| Formula | Space group | Method | Remark | Formation energy with spin-orbit coupling [eV/atom] |
|---|---|---|---|---|
| Rb2TbNpO6 | Fm-3m | DFT-r2SCAN | 4f levels left out | -2.892 |
| Ca3Tb2PuN6 | C2/m | DFT-r2SCAN | 4f levels left out | -1.524 |
| TbPaGe2O8 | I-4m2 | DFT-r2SCAN | 4f levels left out | -2.908 |
| TmPaGe2O8 | I-4m2 | DFT-r2SCAN | 4f levels left out | -2.924 |